DFT results

hexagonal VNiGe [P6̄m2, #187], applied [0001]–[11̄00] shear of +1.5% | LDA | calculated band gap: 0.00 eV
AlBN2 [P21/m] | HSE06+D3(BJ) | calculated band gap: 0.00 eV
triclinic C₁₀H₁₂P₂ [P1̄, #2] | B1WC | calculated band gap: 3.57 eV
monoclinic ThSnSe₃ [P2₁/m, #11] | DD-RSH-CAM | calculated band gap: 1.34 eV